- Al3P2Sb (I-4m2), (001) biaxial strain, ε = +0.8%: DFT-PBEsol strain normal to the (001) plane -0.863 %
- LaSF (P4/nmm), -1.5% biaxial strain in the (001) plane: DFT-PBEsol strain normal to the (001) plane 1.587 %
- φ-AgIn2 (I4/mcm), (001) biaxial strain, ε = -0.5%: DFT-PBEsol strain normal to the (001) plane 0.346 %
- Si2GeSn (P-4m2), (001) biaxial strain, ε = +1%: DFT-PBEsol strain normal to the (001) plane -0.826 %